Within WC, ilmenite (FeTiO3) is found to have a magnetic moment of 0.80 μB/atom.
Within GGA-PBEsol, orthorhombic CuAg2Co (Ama2) (-2% uniaxial strain parallel to [010]) is found to have a magnetic moment of 0.35 μB/atom.
monoclinic Sn2MoS6 (C2/m) was studied in HSE, where its magnetic moment equals 0.22 μB/atom.
Within PW91, rhombohedral PtNi (R-3m) is found to have a magnetic moment of 0.50 μB/atom. As measured, PtNi (disordered, Fm-3m) has a saturation moment per atom of 0.25 μB (disordered, vibrating sample magnetometer).
Within WC, FePt2Li (P4/mmm) (remark: not the ground state) is found to have a magnetic moment of 0.95 μB/atom.
Within r²SCAN, hexagonal Cr2VBa3O9 (P6_3/mmc) is found to have a magnetic moment of 0.33 μB/atom.
Within AM05, CrWN2 (Imm2) is found to have a magnetic moment of 0.24 μB/atom.
Within PBE+U, rhombohedral MgSb2VO6 (R3) is found to have a magnetic moment of 0.10 μB/atom.
tetragonal CoFeMn (I4mm) (-2% uniaxial strain parallel to [110]) was studied in GGA-PBEsol (remark: doubtful), where its magnetic moment equals 0.31 μB/atom.
Within LDA, tetragonal FeNi (P4/nmm) (optimized starting from the Cmma phase) is found to have a magnetic moment of 1.51 μB/atom. When Fe0.5Ni0.5 (alloy, Fm-3m) is measured, the saturation moment per atom is 1.56 μB (single crystal, 300 K, disordered, volume magnetization).
Within r2SCAN+rVV10, hexagonal Sn2CoFe (P6/mmm) (+3.6% isotropic strain within the (0001) plane) is found to have a magnetic moment of 0.95 μB/atom.
Within PBE+D3(BJ), ZrV2SSe5 (P3m1) is found to have a magnetic moment of 0.22 μB/atom.